Compound	Symmetry	Functional	Lowest optical-branch frequency at the BZ center (negative for an imaginary mode) [cm^-1]	EPC constant λ	Electron MFP at 300 K [nm]
HfMo3NbTa	Cmm2, No. 35	PBEsol	53.63	0.692	5.945